Calculated properties

| formula | system | method | shortest N-Mo distance from the solute [Å] | Bader charge of the N solute [e] | Voronoi volume of the N solute [Å³] |
|---|---|---|---|---|---|
| N at the [-111] Σ13 (431) symmetric tilt grain boundary in bcc Mo | solute at its minimum-energy site, area per solute 1.01 nm² | r²SCAN | 2.09 | -1.52 | 10.4 |